RPBE//rev-vdW-DF2 predicts that the reaction Ti(NH3)CpCl3* → Ti(HCl)(NH2)CpCl2* on N/Ti-terminated TiN(100) (remark: probably too high; only an estimate, as no saddle converged) has a transition-state energy relative to the adsorbed reactant of 2.46 eV.
DFT (LDA) gives monoclinic ZrO2, space group P21/c, doped with indium (6.25% of cation sites) and containing 1.56% compensating oxygen vacancies (zero external stress, random alloy modelled by one Zr30In2O63 SQS) (remark: not checked against measurements) a smallest of the three pseudocubic lattice parameters of 5.097 angstrom, a pseudocubic lattice parameter bpc, with apc ≤ bpc ≤ cpc of 5.177 angstrom and a longest pseudocubic axis of 5.254 angstrom.
rev-vdW-DF2 predicts that CH3I bound to the (001) face of β-Mo2N terminated by both molybdenum and nitrogen (remark: this method missed its lab check) has an adsorption energy (negative values indicate binding) of -1.15 eV and a reaction energy to form it from the gases CH4, HI and H2 of -0.49 eV.
LDA on r²SCAN+rVV10 geometries predicts that a shorted SrIrO3(001)/BaTiO3(001)/SrIrO3(001) MFM stack (tetragonal P4mm ferroelectric, IrO2 electrode termination) (BaO-terminated film of 17 cation planes, cubic perovskite SrIrO3 electrodes coherently strained to the film, sharp interfaces, monodomain) (remark: not checked against measurements; a band edge is near the Fermi level in r2SCAN+rVV10, so carriers may spill into the film) has an out-of-plane electric field Ez inside the film (negative if antiparallel to P) of -2.2 MV/cm.
r²SCAN-D4//ωB97X-D3(BJ) predicts that the gas-phase dissociative ionization e⁻ + SiMe3(OCH2CF3) → SiMe2(OCH2CF3)⁺ (rearranged) + CH3 + 2 e⁻ (remark: not checked against measurements) has a thermochemical threshold at 0 K of 9.67 eV.
HSE06 ΔSCF on r²SCAN+rVV10 geometries gives a C atom (in C6H15HfN2; bonded to H, N, C and Hf) of the adsorbed product of the step O-Hf(NEtMe)3* → O-Hf(NEtMe)(NMeCHMe)* + HNEtMe (earlier: Hf(NEtMe)4 binds at O-H and loses NEtMe as HNEtMe) on α-cristobalite SiO2(101) with 4.9 single silanols per nm² (coverage 0.61 per nm²) (remark: not checked against measurements; the product may have lower forms) a shift in C 1s core binding energy relative to carbon attached to 2 H, N and another C in Hf(NMeEt)4 gas of -1.95 eV.
r²SCAN on r²SCAN+rVV10 geometries predicts that a surface Ir atom (bonded to 9 Ir, and to C of the adsorbate; 0.1 Å above the adsorbate-free surface's top heavy atom) beside the adsorbed product of the step Me* → CH2* + H* (earlier: Me is adsorbed alone) on bare Ir(111) slab (0.98 nm⁻² coverage) (remark: the product may have lower forms) has a ground-state Bader charge of Ir of 0.05 e and an atoms-in-molecules (AIM) charge on Ir with the core vacancy present and its charge counted of -0.12 e.
rev-vdW-DF2 predicts that subsurface interstitial O under the Ni/Si-terminated NiSi(111) surface (axes b < a < c, the most weakly bound atom of an adsorbed layer of 10.4 O atoms/nm² (8 per cell), with the others left on the surface, most stable site 2.15 to 4.3 Å deep) (remark: the layer reconstructs the surface, and other reconstructions may be lower) has an O vibrational frequency (lowest of three modes, frozen lattice) of 257 1/cm, an O local vibrational mode (LVM) frequency, middle of three, host frozen of 522 1/cm and a highest of three vibrational eigenfrequencies with only the O atom free to move of 656 1/cm.
ωB97M-V/C-PCM//B3LYP-D4 predicts that water-induced rupture of the Ge–Ge bond in the model germanium cluster Ge(GeH3)(OH)2-GeH3 with the aid of NH3 in aqueous medium (3 extra explicit H2O, [etchant] = 1 M, associative pathway) (remark: this method missed its lab check) has a G(reactant complex) − G(separated reactants) at 25 °C of 23.5 kJ/mol, a Gibbs free energy at 25 °C of adduct intermediate Int1 referenced to the infinitely separated reactants of 50.2 kJ/mol, a Gibbs free energy ΔG at 25 °C of the second transition state, in which the Ge–Ge bond breaks, referenced to infinitely separated reactants of 87.2 kJ/mol, a ΔG(IM2) relative to isolated reactants (bond cleaved, new group on central atom, T = 25 °C) of 81.9 kJ/mol, a ΔG‡ for H transfer via TS3 measured from the separated reactants at 25 °C of 98.3 kJ/mol and a ΔGPC relative to isolated reactants (T = 25 °C) of 10.4 kJ/mol.
rev-vdW-DF2//r²SCAN+rVV10 gives SiMe3(OMe) adsorbed on amorphous HfO2 with 6.7 OH per nm² (coverage 0.84 per nm², intact) (remark: not checked against measurements; one small patch, and a learned potential made the glass) an E_ads (negative for stable adsorption) of -1.05 eV.
RPBE predicts that the jump of one solute Ir atom into a neighboring Ag vacancy in Ag (Fm-3m) (2.9 Å jump with fractional vector 0, 0.5, 0.5) (remark: not checked against measurements) has a saddle-point energy relative to the initial state of 1.17 eV.
DFT-r2SCAN predicts that an H atom (neighbours Zn at 1.53 Å (which has 4 O); nearest O at 2.62 and 2.73 Å) at an O vacancy holding two H (charge 0; as two H on metals; the missing O was bonded to 2 In and 1 Ga; nearest metals Ga at 1.9 Å, In at 2.0 Å, In at 2.5 Å, Zn at 3.1 Å and Ga at 3.4 Å) in a-InGaZnO4 (cooling rate 3 K/ps) (remark: such values missed their lab check, which had only other elements; a learned potential made the glass) has a C_Q(²H) of 0.077 MHz and a quadrupole asymmetry parameter η of 0.06.
PBE0-D3(BJ)//ωB97X-D3(BJ) predicts that formation of a rearranged CFBrCF⁺ ion via e⁻ + C2F3Br → CFBrCF⁺ + F + 2e⁻ in the gas phase (parent molecule: bromotrifluoroethylene) (remark: a ground state's spin is unsure) has a thermochemical threshold at 0 K of 14.77 eV.
r²SCAN+rVV10 predicts that the reaction N-H* + N-AlMe(OiPr)* → (N)2Al(OiPr)* + CH4 (later ligand exchange; following N-H* + AlMe2(OiPr) → N-AlMe(OiPr)* + CH4; the grafted Al is bonded to one N and one NH2 of the surface) on NH2- and H-covered AlN(10-10), each outermost Al bearing one NH2 and each outermost N one H (0.93 nm² slab cell) (remark: not checked against measurements; may be largely strain) has a reaction energy including product desorption of 0.55 eV, a reaction energy with products still adsorbed of 0.36 eV and an E_des of the gaseous product of 0.19 eV.
DFT-r2SCAN predicts that wurtzite AlN with 16.7% Ca and 16.7% Hf on the cation sublattice (σ = 0, monodomain, single SQS configuration, Al32Ca8Hf8N48) (remark: not checked against measurements) has an elastic stiffness coefficient c11 (Voigt notation) of 272 GPa, an elastic stiffness coefficient c12 (Voigt notation) of 129 GPa, an elastic stiffness coefficient c13 (Voigt notation) of 113 GPa, an elastic stiffness coefficient c33 (Voigt notation) of 224 GPa and an elastic stiffness coefficient c44 (Voigt notation) of 83 GPa.
DFT-PBEsol predicts that the band of the rock of CH3 bonded to Si (the highest in wavenumber of 3 such; 3 modes per cell) at the reacting site after the step N-H* + SiMe3(NMe2) → N-SiMe3* + HNMe2 on NH2/H-terminated Si(100)-(2×1) (one of each per dimer, all NH2 on the same side of the dimer row) (lateral cell size 1.2 nm²) (remark: not checked against measurements; the product may have lower forms; rough, from few k-points) has an integrated IR absorption intensity per cell, summed over both in-plane polarisations of 410 km/mol.
r²SCAN+rVV10 gives polar orthorhombic (Pca21) Hf0.5Zr0.5O2 with Y on 6.25% of the cation sites, Ce on 3.12% of the cation sites and compensating vacancies on 1.56% of the O sites (stress-free, one quasi-random Zr15Hf14Y2CeO63 cell, uniform polarization reversal with the polar and spacer layers swapping roles) (remark: not checked against measurements) a barrier height for polarization switching of 44.8 meV per formula unit, an energy difference between the reversed and initial states at fixed dopant positions of 20.9 meV per formula unit and a half of the polarisation reversal 2P_s along the c-axis of 46.3 μC/cm².
ωB97M-V with measured sublimation enthalpies and rev-vdW-DF2's formation energy of the solid gives the reaction TiBr4(g) + 5/2 [AlCl3]2(g) + 7/2 H2(g) → TiAl(s) + 4 AlBrCl2(g) + 7 HCl(g) (remark: this method missed its lab check) a ΔH_rxn(298 K) of 9.33 eV.
ωB97M-V//PBE0-D3(BJ) predicts that the gas-phase reaction [BCl3]2 → 2 BCl3 (remark: not checked against measurements; the dimer is a loose pair) has a reaction enthalpy for dissociation at 298 K of 8.8 kJ/mol, a ΔrG (298 K, 1 bar) of -28 kJ/mol, a ΔrG (500 K, 1 bar) of -59 kJ/mol and a ΔrG (700 K, 1 bar) of -90 kJ/mol.
r²SCAN+rVV10 gives the Cu(110)/w-AlN(0001)/Cu(110) capacitor in short circuit (8 cation layers thick, fcc Cu strained to match the film, abrupt interfaces, single domain) (remark: not checked against measurements) an out-of-plane electric field Ez inside the film (negative if antiparallel to P) of -6.9 MV/cm.
DFT-r2SCAN predicts that O on C's site next to O on C's site in 4H-SiC (P63mc) (4H polytype, charge 0, on the C site with 4 Si at 1.88 to 1.90 Å) has a Bader charge on a single C atom at 2.8 Å from the defect centre of -2.77 e, a Bader charge on a single Si atom at 3.2 Å from the defect centre of 2.74 e, a Bader charge on a single Si atom at 3.3 Å from the defect centre of 2.05 e, a Bader charge on a single C atom at 3.3 Å from the defect centre of -2.73 e, a Bader charge on a single Si atom at 3.4 Å from the defect centre of 2.82 e and a Bader charge on a single C atom at 3.8 Å from the defect centre of -2.69 e.
RPBE//rev-vdW-DF2 predicts that the decomposition of adsorbed HI to adsorbed atomic H and I on silicon-terminated IrSi(011) (b < a < c axis convention) (remark: the saddle is mainly another motion than the bond's breaking) has a transition-state energy relative to the gas-phase reactant of 0.19 eV.
harmonic transition-state theory on rev-vdW-DF2 gives the surface reaction SiH2I* → SiHI* + H* on the Si-terminated PtSi(011) surface (axes b < a < c) (remark: this method missed its lab check on barriers) a log10 kf(200 °C) in s⁻¹ of 7.3, a log10 kf(300 °C) in s⁻¹ of 8.2, a log10 kf(400 °C) in s⁻¹ of 8.8 and a log₁₀(k_−1/s⁻¹), reverse step, per site with θ = 1 for each reacting adsorbate, T = 300 °C of 5.6.
PBE0-D3(BJ) gives gaseous [Ga(OtBu)]2 a magnitude of the dipole moment of 0.02 D, a highest occupied molecular orbital eigenvalue, ε_HOMO of -5.53 eV, a computed E_gap (HOMO-LUMO) of 4.83 eV, a zero-point vibrational correction of 659.7 kJ/mol, a S°_298 of 545 J/(mol K) and a harmonic frequency of the strongest IR band of 958 1/cm.
r²SCAN+rVV10//rev-vdW-DF2 predicts that CH3CHO adsorbed on Co(0001) (remark: the same calculation in rev-vdW-DF2 missed its lab check) has an adsorption energy (negative values indicate binding) of -1.27 eV and a reaction energy to form it from the gases CH4, H2O and H2 of 1.60 eV.
DFT-PBEsol predicts that interstitial Co in wurtzite GaN (P63mc) (in the lowest form on its migration path) (remark: the supercell may bias an open shell's anisotropy; not checked against measurements) has a lowest eigenvalue of the elastic dipole tensor in charge state +2, with the Fermi level at the VBM (positive for lattice expansion) of 8.9 eV, an intermediate principal value of the force dipole tensor (elastic dipole, positive for dilation of the crystal) in the +2 charge state, EF at the valence band top of 16.2 eV and a largest principal value of the elastic dipole tensor in charge state +2 with the Fermi level at the VBM (positive for lattice expansion) of 17.0 eV.
DFT-r2SCAN gives the nickel interstitial in YAl3N4 (Cm) (atomically ordered alloy) a Ni–N nearest-neighbour bond length for charge +3 of 1.92 angstrom, a Ni–N nearest-neighbour bond length for charge +2 of 2.02 angstrom, a Ni–N nearest-neighbour bond length for charge +1 of 1.95 angstrom and a Ni–N nearest-neighbour bond length for charge 0 of 1.86 angstrom.
DFT-HSE06 predicts that a phosphorus–gallium divacancy (V_P–V_Ga) in GaP (lowest-energy configuration for each charge state) (remark: not checked against measurements) has a ΔE_form at ε_vol = -1.5% (hydrostatic), q = +1, EF at VBM of 29 meV, a ΔE_form at ε_vol = +1.5% (hydrostatic), q = +1, EF at VBM of -52 meV, a strain-induced change in formation energy of the defect in charge state +1 with the Fermi level at the valence band maximum, most favourable orientation, (001) biaxial strain of +2% of -58 meV, an E_form(ε = -1%) − E_form(ε = 0), uniaxial σ ∥ [110], q = +1, EF = EV, lowest-energy orientation of 40 meV and an E_form(ε = +1%) − E_form(ε = 0), uniaxial σ ∥ [110], q = +1, EF = EV, lowest-energy orientation of -31 meV.
transition-state theory on optB88-vdW//r²SCAN+rVV10 predicts that the reaction [C2H3O2]* + MoCl5 → Cl* + [C2H3O2]MoCl4* at a full inhibitor layer of acetic acid (bound by AcOH + OH* → C2H3O2* + H2O; 3.9 per nm²) on amorphous Ta2O5 with 4.7 OH/nm² (10 Pa gas pressure, 1.27 nm² cell) (remark: not checked against measurements; from a constrained structure, not a true saddle; one patch of a glass that a learned potential made; the slab has a lower form; with estimated vibrations) has an Arrhenius activation energy of the surface reaction starting from the adsorbed state at 400 °C of 0.57 eV, a log10(k/s⁻¹) from the adsorbed state at 400 °C of 9.0 and a base-10 logarithm of the per-site forward rate in s⁻¹ at 400 °C, assuming no reverse reaction of 4.1.
CCSD(T)//ωB97X-D3(BJ) predicts that the reaction SbH2(NH2)(g) + e⁻ → SbH(NH2)⁻(g) + H(g) (remark: not checked against measurements) has a thermochemical threshold at 0 K of 1.62 eV.
r²SCAN+SOC predicts that Zr2Ni2Sn (P4/mbm) (r2SCAN lattice parameters and atomic positions) has a ρ₀λ product along a (constant mean free path approximation) of 36.6 ×10⁻¹⁶ Ω m², a ρ₀λ product along c (constant mean free path approximation) of 8.03 ×10⁻¹⁶ Ω m² and a resistivity scaling figure of merit ρλ (constant-λ approximation, from orientation-averaged σ) of 16.7 ×10⁻¹⁶ Ω m².
DFT-HSE06 predicts that the vacancy–carbon complex (V_Al–C_Al) in alpha-Al2O3 (R-3c) (charge +1, spin 3/2, about C1 symmetry, nucleus: Al with 6 O at 1.89 to 1.95 Å, part of the defect, 3.71 Å from the atom with the most spin) (remark: a state with opposed spins is lower; the ground state is unsure) has a ²⁷Al CQ of 3.71 MHz, a η of 0.16 and a spin-up minus spin-down electron count in the atom's Voronoi cell of 0.000 electrons.